Simulation summary

* hexagonal Cr3N(11-20) (P6_322, no. 182), 6.9 Å slab: DFT (PBEsol) work function 3.81 eV
* tetragonal BiSeO (I4/mmm, no. 139): HLE16 computed widest gap near the Fermi level 0.975 eV, computed gap between filled and empty levels 0.975 eV
* CsAgO (I4/mmm), Ni substituting for Ag, 1 in 12: HSE12 computed widest gap near the Fermi level 2.432 eV, computed gap between filled and empty levels 2.432 eV, net spin moment of the cell 1 μB, largest spin moment on one atom 1.006 μB
* tetragonal Zr3Te2 (I4/mmm, no. 139): HSE06+D3(BJ) density of states within about 0.4 eV of the Fermi level 0.422 states/eV per atom
* tetragonal CuAl3As2Se2 (P-4m2, no. 115): M06-HF computed widest gap near the Fermi level 6.722 eV, computed gap between filled and empty levels 6.722 eV
* trigonal Sn4PtS2Se8 (P3m1, no. 156), neutral Sn antisite on the S site (SnS) (next to 3 Pt), vs. pure elements, 45 atoms/cell: HSE06 hybrid DFT (remark: doubtful: it includes the strain energy of another functional's geometry) formation energy 0.58 eV
* 2H-tantalum disulphide, Zr incorporated on the Ta sublattice (ZrTa), 1 out of 8: rVV10 (remark: doubtful: the cells may differ in a second way, such as a distortion that only some of them made, so their differences needn't come from the stated change) density of states within about 0.4 eV of the Fermi level 0.622 states/eV per atom
* tetragonal SrLa4Ag5 (P4/mmm, no. 123): r2SCAN meta-GGA lattice constant a 3.840 Å, lattice constant c 19.12 Å, density 6.966 g/cm³, mean distance to the nearest neighbour 3.294 Å, shortest distance between two atoms 3.244 Å
* arsenopyrite-type rhodium diantimonide(001), 9.0 Å slab: DFT (PBEsol) surface energy 1.01 J/m²
* trigonal RbCoO6I (P312, no. 149): PBEsol+DMFT largest lasting moment of a d shell in the paramagnet 0.982 μB, largest instantaneous moment of a d shell 1.546 μB
* W8Ge2GaSi13 (Imm2), far pair: optB88-vdW density of states within about 0.4 eV of the Fermi level 0.207 states/eV per atom
* orthorhombic Y3Ir(100) (Pnma, no. 62), 3.6 Å slab: r2SCAN+SOC work function 2.90 eV
* TmAuSn (F-43m), (110) surface, 4.7 Å film: PBEsol+SOC net magnetic moment 0.41 μB per atom
* copper gallium ditelluride, (110)-oriented film, approximately 8 Å thick, with Se on the outermost Te sites: DFT-LDA ionization potential 5.02 eV
* tetragonal Ag2Sn (I4/mmm, no. 139): r2SCAN+SOC (remark: doubtful) mean Fermi velocity 9.794 10⁵ m/s
* cubic ScHfRuCo(110) (F-43m, no. 216), 8.9 Å slab: HISS+SOC (remark: doubtful: it includes the strain energy of another functional's geometry) surface energy 2.51 J/m²